| crystal | space group | system | functional | remark | conduction-band effective mass [m₀] |
|---|---|---|---|---|---|
| ordered PbHf0.5Ti0.5O3 | R3m, No. 160 | - | DFT-PBE | - | 1.14 |
| Au6AgRbS4 | Cm, No. 8 | +2% [010] uniaxial strain, lateral dimensions fixed | DFT-PBE | - | 0.37 |
| Al3PAsSb | P3m1, No. 156 | - | DFT-PBE | - | 0.16 |
| ordered Ge0.25Si0.75O2 | C2, No. 5 | - | DFT-PBEsol | - | 0.62 |
| Sn3S4Se2 | P3m1, No. 156 | - | rev-vdW-DF2 | - | 0.35 |
| Pb2SbTaO6 | Amm2, No. 38 | - | DFT-PBE | - | 0.77 |
| ordered CaZr0.5Ti0.5O3 | Amm2, No. 38 | lattice parameters set to Sr2ZrTiO6 values | WC | - | 0.69 |
| ordered CuIn0.5Ga0.5O2 | C2/m, No. 12 | - | DFT-PBEsol | - | 0.46 |
| ordered W0.75Mo0.25O3 | Pmm2, No. 25 | - | DFT-PBE | doubtful | 0.24 |
| K2TeOF4 | Cmcm, No. 63 | - | PBE+D3 | - | 1.52 |
| Na6AsPS4Se4 | P1, No. 1 | - | DFT-PBEsol | - | 0.50 |
| ordered MgSn0.5Si0.5O3 | R3, No. 146 | +1.5% [0001] uniaxial strain | DFT (LDA) | - | 0.37 |
| Mg2Zn3O5 | R3m | at 2 GPa | mBJ | - | 0.39 |
| ordered Hf0.4Zr0.6O2 | I4/mmm, No. 139 | (001) plane strained biaxially by +2.25% | DFT (r2SCAN) | - | 0.94 |
| ZrSnPb2O6 | P4/mmm, No. 123 | - | DFT-PBEsol | - | 0.28 |
| Ga4AlP2As3 | R3m | +1% biaxial strain in the (0001) plane | DFT (LDA) | - | 0.08 |
| calcium titanium trioxide | P4mm, No. 99 | - | DFT-PBEsol | - | 0.64 |
| TiSi2O6 | C2, No. 5 | (100) plane strained biaxially by +2%, remaining dimensions unchanged | DFT-PBEsol | doubtful | 4.39 |
| Au7InO4 | C2/m, No. 12 | (100) plane strained biaxially by +3% | TPSS | doubtful | 0.38 |
| LiOH | P4/nmm | +2% biaxial strain in the (001) plane | r2SCAN+D3(BJ) | - | 0.67 |
| ordered CuGa0.5Al0.5O2 | C2/m, No. 12 | - | DFT-PBE | - | 0.51 |
| YScInN3 | Imm2 | - | rSCAN | - | 0.43 |
| TaNb3N4 | Pmm2 | - | DFT-PBE | - | 0.48 |
| BiAg5S4 | Cmc21, No. 36 | - | WC | doubtful: the result may have an error that comes from the set-up or the analysis | 0.29 |